First-principles data

* wurtzite boron nitride: WC calculated bandgap energy 5.05 eV [measured: BN (hexagonal, P63/mmc): band gap 5.8 eV (direct)]
* Sb₂Sr₂CdFe₂O₈ (space group I4/mmm): r²SCAN+rVV10 largest atomic spin magnetic moment 2.966 Bohr magnetons